1. BaSr3SiGe3 (space group Pmm2): DFT (LDA) electronic density of states near the Fermi level (within about 0.2 eV) 0.353 states/eV per atom
2. NiCu2In4 (space group R-3m), +3% biaxial strain in the (0001) plane: LDA (VWN) electronic density of states near the Fermi level (within about 0.2 eV) 0.440 states/eV per atom
3. InNbCu4 (space group F-43m): HISS electronic density of states near the Fermi level (within about 0.2 eV) 0.193 states/eV per atom, spin polarisation near the Fermi level 89.22 %, largest local magnetic moment (spin contribution) 1.782 μB
4. Y3Al4Ge2 (space group P-62m): DFT-PBEsol electronic density of states near the Fermi level (within about 0.2 eV) 0.431 states/eV per atom, G_VRH 52.11 GPa, Young's modulus E in the Hill approximation 129.6 GPa, elastic constant C11 141.7 GPa, elastic constant C12 54.73 GPa, elastic constant C13 55.68 GPa
5. CuGaW2O6 (space group R3), -0.8% biaxial strain in the (0001) plane: AM05 electronic density of states near the Fermi level (within about 0.2 eV) 0.499 states/eV per atom
6. Ta₃Sn (space group #223), under biaxial strain of -1.2% in the (001) plane: DFT-PBEsol electronic density of states near the Fermi level (within about 0.2 eV) 1.157 states/eV per atom, strain energy per atom 4.576 meV per atom, average in-plane stress (tensile positive) -4.005 GPa
7. La2PtZnN (space group P4/mmm): DFT-PBEsol electronic density of states near the Fermi level (within about 0.2 eV) 0.508 states/eV per atom, G_VRH 45.95 GPa, Young's modulus E in the Hill approximation 119.7 GPa, elastic constant C11 175.5 GPa, elastic constant C12 62.67 GPa, elastic constant C13 65.55 GPa
8. CoGe (space group Pnma), -3% biaxial strain in the (010) plane: r2SCAN+rVV10+SOC electronic density of states near the Fermi level (within about 0.2 eV) 0.781 states/eV per atom, strain energy per atom 11.19 meV per atom, average in-plane stress (tensile positive) -3.424 GPa
9. Ba₃MgAg₂ (space group #123), cell parameters taken from Ca₃MgAg₂: DFT (LDA) electronic density of states near the Fermi level (within about 0.2 eV) 0.939 states/eV per atom
10. BaMgIn3 (space group I-4m2): DFT-PBEsol electronic density of states near the Fermi level (within about 0.2 eV) 0.326 states/eV per atom
11. Nb₂Mo₄IrGa (space group #6): LDA (VWN) electronic density of states near the Fermi level (within about 0.2 eV) 1.103 states/eV per atom
12. Mo2PdSi3 (space group Amm2), on the lattice of Mo2GeSi3: MS1 electronic density of states near the Fermi level (within about 0.2 eV) 0.753 states/eV per atom
13. BaZn₃Al₄ (space group #123): r2SCAN+SOC electronic density of states near the Fermi level (within about 0.2 eV) 0.317 states/eV per atom
14. Ti₂Mn₃Fe (space group #166), cell parameters taken from Sc₂Mn₃Fe: DFT (r2SCAN) (remark: doubtful) electronic density of states near the Fermi level (within about 0.2 eV) 0.651 states/eV per atom, spin polarisation near the Fermi level 50.00 %, largest local magnetic moment (spin contribution) 2.310 μB
15. W₃CuAl₂ (space group #10): DFT (LDA) electronic density of states near the Fermi level (within about 0.2 eV) 0.509 states/eV per atom
16. Pd₂AgB (space group #160): DFT (r2SCAN) electronic density of states near the Fermi level (within about 0.2 eV) 0.226 states/eV per atom, average Fermi velocity 8.037 10⁵ m/s, ħω_p (directional average) 5.732 eV, unscreened plasma energy in the basal plane 5.184 eV, c-axis Drude plasma frequency 6.697 eV, orientationally averaged ρλ figure of merit 13.91 10⁻¹⁶ Ω m²
17. Nb₄V₂C₃ (space group #157): mBEEF electronic density of states near the Fermi level (within about 0.2 eV) 0.413 states/eV per atom
18. Hf₂W₂N₃ (space group #44): HSE12 electronic density of states near the Fermi level (within about 0.2 eV) 0.373 states/eV per atom
19. BaLa2Ag (space group P4mm): WC electronic density of states near the Fermi level (within about 0.2 eV) 1.169 states/eV per atom, average Fermi velocity 3.019 10⁵ m/s
20. TaW₂ (space group #227): hybrid DFT (HSE06) electronic density of states near the Fermi level (within about 0.2 eV) 0.529 states/eV per atom
21. CrAs2 (space group C2/m): rev-vdW-DF2 electronic density of states near the Fermi level (within about 0.2 eV) 0.564 states/eV per atom
22. BaPdGeSi₂ (space group #107): DFT (LDA) electronic density of states near the Fermi level (within about 0.2 eV) 0.327 states/eV per atom
23. NbCoPd (space group #44): DFT-PBEsol electronic density of states near the Fermi level (within about 0.2 eV) 0.692 states/eV per atom, average Fermi velocity 2.963 10⁵ m/s, G_VRH 56.56 GPa, Young's modulus E in the Hill approximation 155.9 GPa, Poisson's ratio (Hill) 0.378, longitudinal sound velocity vl (polycrystalline) 5.341 km s⁻¹
24. MgZrIrCo (space group F-43m), +3% biaxial strain in the (110) plane, other dimensions held: DFT (r2SCAN) electronic density of states near the Fermi level (within about 0.2 eV) 0.300 states/eV per atom, average Fermi velocity 3.143 10⁵ m/s, strain energy per atom 31.51 meV per atom, average in-plane stress (tensile positive) 10.02 GPa